DFT (PBEsol) run on C2 Ta1 V2 (Immm, orthorhombic) finished: ΔHf = -0.6 eV/atom
DFT (r2SCAN) run on Au4 La1 Sn3 (P4/mmm, tetragonal) finished: ΔHf = -0.4 eV/atom
WC run on Ca1 Ge1 Zn1 (P6₃/mmc, hexagonal) finished: ΔHf = -0.6 eV/atom
PET-OMat-S+D3(BJ) (machine-learned potential) run on YAuTe2 (P-3m1) finished: ΔHf = -0.8 eV/atom